decomposition of surface-bound CH2CHC(O)CHCCC to surface-bound CH2CC(O)CHCCC and hydrogen adatom on Ir(211)
functional: rev-vdW-DF2
remark: this method missed its lab check; the barrier may be far too high, as the path may not begin at the reactant's lowest pose
Ea from the adsorbed reactant: 0.78 eV

the reaction CH2CHCCH* → CH2CHCC* + H* on Mo(110)
functional: rev-vdW-DF2
remark: this method missed its lab check
Ea from the adsorbed reactant: 1.12 eV
apparent activation barrier, referenced to the gas-phase reactant: -3.78 eV

reaction Al(iPr-amd)(C2H5)2* → Al(iPr-amd)(C2H5)* + C2H5* on Al/Ni-terminated NiAl(110), iPr-amd: N,N'-diisopropylacetamidinate
functional: rev-vdW-DF2
remark: this method missed its lab check
Ea from the adsorbed reactant: 0.79 eV
apparent activation barrier, referenced to the gas-phase reactant: -0.14 eV

CH3CHC(a) → CH2CHC(a) + H(a) on the Al-terminated (001) face of θ-CuAl2
functional: r²SCAN+rVV10//rev-vdW-DF2
remark: the same calculation in rev-vdW-DF2 missed its lab check
Ea from the adsorbed reactant: 1.20 eV

Al–ligand bond scission on Al-terminated Al3Ti(110) (Al(CH3CH(CH3)O)I2* → AlI2* + CH3CH(CH3)O*)
functional: r²SCAN+rVV10//rev-vdW-DF2
remark: the same calculation in rev-vdW-DF2 missed its lab check
Ea from the adsorbed reactant: 0.90 eV
apparent activation barrier, referenced to the gas-phase reactant: -2.16 eV

CCHCHCHCHC* → 2 CHCHC* on Ru(10-15)
functional: RPBE//rev-vdW-DF2
Ea from the adsorbed reactant: 0.74 eV

the reaction CH2OH* → CH2* + OH* on Ni/Si-terminated NiSi(010) (axes b < a < c)
functional: optB88-vdW//rev-vdW-DF2
remark: the same calculation in rev-vdW-DF2 missed its lab check
Ea from the adsorbed reactant: 0.41 eV

reaction Ta(N(CH3)2)2(NH)* → Ta(N(CH3)2)2N* + H* on N-terminated ε-TaN(10-11)
functional: r²SCAN+rVV10//rev-vdW-DF2
remark: the same calculation in rev-vdW-DF2 missed its lab check
Ea from the adsorbed reactant: 0.94 eV

reaction H2* → 2 H* on Al/Sc-terminated Al3Sc(111) precovered with 13.8 N per nm², lateral cell area: 1.16 nm²
functional: r²SCAN+rVV10//rev-vdW-DF2
remark: the same calculation in rev-vdW-DF2 missed its lab check on clean surfaces' barriers; the surface itself rearranges; the layer rearranges into a lower form than its reference; counts from the reactant's rearranged layer; the layer is metastable
Ea from the adsorbed reactant: 0.62 eV
Ea,rev (from separately adsorbed products): 2.52 eV

reaction Ti(N(CH3)2)2Cl2* → Ti(N(CH3)2)Cl2* + N(CH3)2* on Al-terminated γ-TiAl(110)
functional: r²SCAN+rVV10//rev-vdW-DF2
remark: the same calculation in rev-vdW-DF2 missed its lab check; the slab's lower magnetic state isn't used
Ea from the adsorbed reactant: 0.75 eV
apparent activation barrier, referenced to the gas-phase reactant: -1.75 eV

SiFI(ads) → SiI(ads) + F(ads) on Si-terminated tetragonal WSi2(112)
functional: rev-vdW-DF2
remark: this method missed its lab check
Ea from the adsorbed reactant: 0.72 eV

the reaction Ru(Me-amd)2(CO)2* → Ru(CH3NC(CH3)NCH2)(Me-amd)(CO)2* + H* on Al-terminated RuAl(100), Me-amd: N,N'-dimethylacetamidinate
functional: RPBE//rev-vdW-DF2
Ea from the adsorbed reactant: 1.60 eV
apparent activation barrier, referenced to the gas-phase reactant: 1.53 eV

decomposition of surface-bound CH3CH2I to surface-bound CH2CH2I and hydrogen adatom on Rh(111)
functional: optB88-vdW//rev-vdW-DF2
remark: the same calculation in rev-vdW-DF2 missed its lab check; a reactant or product has no intact minimum; further bonds break past the saddle
Ea from the adsorbed reactant: 0.20 eV
apparent activation barrier, referenced to the gas-phase reactant: -1.12 eV

the reaction SiBr2Cl* → SiBr2* + Cl* on Si-terminated C49-TiSi2(021) (axes a < c < b)
functional: r²SCAN+rVV10//rev-vdW-DF2
remark: the same calculation in rev-vdW-DF2 missed its lab check; the saddle has no imaginary mode on a rigid slab; the barrier may be too low, as DFT didn't follow the whole path
Ea from the adsorbed reactant: 0.54 eV

reaction Zr(CH3)(Cp)* → Zr(Cp)* + CH3* on Si-terminated ZrSi2(021) (axes c < a < b)
functional: rev-vdW-DF2
remark: this method missed its lab check
Ea from the adsorbed reactant: 0.15 eV

decomposition of surface-bound CH3NH2 to surface-bound CH2NH2 and hydrogen adatom on Ni(111)
functional: r²SCAN+rVV10//rev-vdW-DF2
remark: the same calculation in rev-vdW-DF2 missed its lab check
Ea from the adsorbed reactant: 0.91 eV
apparent activation barrier, referenced to the gas-phase reactant: -0.33 eV

CH2CH(ads) → C2H2(ads) + H(ads) on Si-terminated tetragonal MoSi2(112)
functional: optB88-vdW//rev-vdW-DF2
remark: the same calculation in rev-vdW-DF2 missed its lab check; the surface itself rearranges
Ea from the adsorbed reactant: 1.56 eV

the reaction AlCl2* → AlCl* + Cl* on Al-terminated Al3Ta(110)
functional: rev-vdW-DF2
remark: this method missed its lab check; the top lies below the separated reactants or products
Ea from the adsorbed reactant: 0.49 eV

reaction Ir(EtCp)(cod)* → Ir(cyclo[CH2CH2CHCHCH2CHCHCH])(EtCp)* + H* on Al/Ir-terminated IrAl(110) precovered with 4.5 Al per nm², 1.79 nm² cell, cod: 1,5-cyclooctadiene
functional: rev-vdW-DF2
remark: this method missed its lab check on clean surfaces' barriers
Ea from the adsorbed reactant: 0.88 eV
apparent activation barrier, referenced to the gas-phase reactant: -1.92 eV

dissociation of Mo(NH3)(CO)4* into Mo(NH3)(CO)3* and CO* on Mo/N-terminated β-Mo2N(001)
functional: rev-vdW-DF2
remark: this method missed its lab check; only an estimate, as no saddle converged
Ea from the adsorbed reactant: 0.33 eV

the reaction SiH3CH3* → SiH2CH3* + H* on Si-terminated NiSi2(111)
functional: optB88-vdW//rev-vdW-DF2
remark: the same calculation in rev-vdW-DF2 missed its lab check
Ea from the adsorbed reactant: 0.81 eV
apparent activation barrier, referenced to the gas-phase reactant: 0.47 eV

SiOH* -> OH* + Si* on Mo3Si(110) with Si termination
functional: optB88-vdW//rev-vdW-DF2
remark: the same calculation in rev-vdW-DF2 missed its lab check
Ea from the adsorbed reactant: 0.48 eV

the reaction CH2CH* → CH2C* + H* on Si-terminated MnP-type RhSi(011) (axes b < a < c)
functional: optB88-vdW//rev-vdW-DF2
remark: the same calculation in rev-vdW-DF2 missed its lab check
Ea from the adsorbed reactant: 1.38 eV

Cl transfer from adsorbed Al(acac)Cl to the Al/Rh-terminated RhAl(110) surface to leave adsorbed Al(acac), acac: acetylacetonate
functional: RPBE//rev-vdW-DF2
remark: the top lies below the separated reactants or products
Ea from the adsorbed reactant: -0.49 eV